DFT results

triclinic ZrSeF2 [P-1, #2] | r2SCAN+rVV10 | density 5.11 g/cm³ | energy above competing phases 40 meV/atom | cohesive energy 5.72 eV/atom
SrNbWO6 [P4/mmm] | DFT-r2SCAN | density 6.33 g/cm³ | cohesive energy 6.52 eV/atom | states at Fermi level 0.16 per eV per atom
orthorhombic Ti3BO [Cmcm, #63] | DFT-PBEsol | formation energy -1.5 eV/atom
monoclinic Cs23Ti12O35 [Cm, #8] | r2SCAN+U | volume 23 Å³/atom
tetragonal Be(SCN)2 [P-4m2, #115] | r2SCAN+rVV10 | magnetic moment 0.0 μB/atom
monoclinic Y2CoSnO6 [P21/c, #14] | r2SCAN+U+rVV10 | density 6.28 g/cm³ | energy above competing phases 26 meV/atom
MnMo2O4 [Fd-3m] | r2SCAN+U (remark: not an altermagnet) | spin polarisation of a current along its best direction 0.00 % | largest altermagnetic splitting 0.00 eV | mean altermagnetic splitting 0.000 eV
tetragonal BaV2Sb2 [I4/mmm, #139] | DFT-r2SCAN | density 5.71 g/cm³ | energy above competing phases 117 meV/atom | cohesive energy 3.84 eV/atom | states at Fermi level 0.48 per eV per atom
cubic Ho8Os6Ir18B5 [Pm-3m, #221] | DFT-r2SCAN | volume 15 Å³/atom
GaSi3N5 [P63/mmc] | DFT-r2SCAN | volume 11 Å³/atom
orthorhombic CaB2H8 [Ccce, #68] | DFT-HSE06 | computed least direct gap 1.00 eV
orthorhombic TaSi [Cmme, #67] | DFT-r2SCAN | formation energy -0.2 eV/atom